Task: estimate the HISS result for an As vacancy near the interface of HfO2 on Ga-terminated GaAs(001) (4.7 Å into the GaAs from interface 1, the upper cation-terminated (001) face of GaAs against HfO2, at a site bonded to 4 Ga) (remark: one site in one model; the defect moves or rebonds away from this site; not converged with the cell's size; the same calculation in HSE06 missed its lab check).
Answer: transition level above valence band of GaAs (-1/-3) 1.19 eV

Q: What does HISS give for an As dangling bond (backed by two Ga) with S in place of the As near the interface of Al2O3 on As-terminated GaAs(001) (0.7 Å into the GaAs from interface 1, the upper As-terminated (001) face of GaAs against Al2O3) (remark: one site in one model; a metastable level in HSE06; the carrier is trapped on other atoms nearby; the same calculation in HSE06 missed its lab check)?
A: The transition level above valence band of GaAs (+1/0) is 0.05 eV.